First-principles data

Crystal	Method	Remark	Result
elementary step Al(N(CH3)2)3Cl* → Al(N(CH3)2)3* + Cl* over the Al-terminated (110) surface of γ-TiAl	RPBE//rev-vdW-DF2	-	activation energy from the adsorbed reactant 0.73 eV
the reaction SiHF3* → SiF3* + H* on Si-terminated NiSi2(111)	rev-vdW-DF2	this method missed its lab check	activation energy from the adsorbed reactant 0.65 eV; E_TS − E(gas-phase reactant) 0.45 eV